DFT results

- Hf interstitial near the m-HfO2(001)/a-SiO2 interface, amorphous SiO2 layer, 1.1 Å away from interface 2, bonded to 5 oxygen atom(s) when the charge is +4 and 6 when it is -2: DFT-r2SCAN (remark: one site in one model; a metastable level in HSE06; includes a wider rearrangement of the stack; the defect moves or rebonds away from this site; not converged with the cell's size; the same calculation in HSE06 missed its lab check) (+4/+3) charge transition level above the VBM of monoclinic HfO2 3.09 eV
- aqueous acidic Si–N hydrolysis in a silicon nitride cluster model (ring Si(NH2)2NH(SiH2NH), site Si(NH2)2-NH, acid H3O⁺), extra explicit H2O: 3, etchant: 1 M, path: second alternative to the lowest found, mechanism: associative: ωB97M-V/C-PCM//B3LYP-D4 (remark: this method missed its lab check; a structure keeps a stray imaginary mode; ωB97M-V's Si-N barriers are far below those from measured etch rates) maximum Gibbs energy rise from the reactants or any minimum to a later transition state at 25 °C 14.1 kJ/mol
- Mo(110) bearing 3.6 terrace Cl per nm², etch step *MoOCl2 + *Cl → MoOCl3(g) (the Mo is an adatom, and takes Cl from the terrace), 1.12 nm² surface cell: RPBE//r²SCAN+rVV10 (remark: not checked against measurements; a higher saddle may lie on the way; the saddle may be that of another motion) kinetic barrier 0.87 eV
- clean (111) surface of rhodium, N atom (bonded to 3 F, and to Rh of the surface) of intact adsorbed NF3, at a coverage of 1.01/nm²: PBEsol ΔSCF on r²SCAN+rVV10 geometries (remark: not checked against measurements; at best metastable, as a reacted form is lower) nitrogen 1s core-electron binding energy shift (ΔCEBE) from N bonded to 3 F in gaseous NF3, after addition of the work function of the surface without adsorbate -4.27 eV
- O_i in amorphous InGaZnO4 with a low mass density of 4.75 g/cm³, at a site where it rests at charge 0 as a peroxide ion, with O bonded to Zn at 2.01 Å, In at 2.25 Å, and O bonded to Ga at 1.90 Å, In at 2.27 Å, Fermi level at the conduction band minimum, against ½O2: HISS (remark: a learned potential made the glass; not checked against measurements, and a related check on crystals missed; a single hole may be bound too weakly; one site in one model; includes a lasting rearrangement of the glass; a lower form of another sort isn't counted) defect formation energy, q = -1 -0.31 eV
- surface reaction Ti(C2H5)(CH3)Cl2(a) → Ti(CH3)Cl2(a) + C2H5(a) over Al-terminated TiAl(110) (γ phase): rev-vdW-DF2 (remark: this method missed its lab check) reaction barrier measured from the adsorbed reactant 0.69 eV
- aqueous half-reaction [Co(C6H5N3)(H2O)5]³⁺ + e⁻ ⇌ [Co(C6H5N3)(H2O)5]²⁺, ligand, in any protonation state: benzotriazole: PBE0-D3(BJ)/SMD//B3LYP-D4 with 12 explicit outer waters (remark: the method's mean absolute error on like measurements is 0.19 V) E°_red (vs. SHE) 1.94 V
- gaseous SO(OH)2, name: sulfurous acid: CCSD(T)//ωB97X-D3(BJ) vertical ionisation energy (VIE) 11.20 eV, IE_ad 10.36 eV